Computed values

[DFT-r2SCAN] Ru segregant at the N-terminated Ir(111)/TiN(111) coincidence interface, most stable site, one solute atom per 1.02 nm², matched at 16:13 surface cells, rotated by 13.9°, TiN strained by 0.8% and 0.8% (remark: an idealized interface, with no sites tried inside the TiN): nearest N neighbor distance of the Ru solute = 2.16 Å, nearest Ir neighbor distance of the Ru solute = 2.57 Å, nearest Ti neighbor distance of the Ru solute = 2.90 Å, Bader charge of solute Ru = 0.56 e, ruthenium solute atomic volume from Voronoi analysis = 13.6 Å3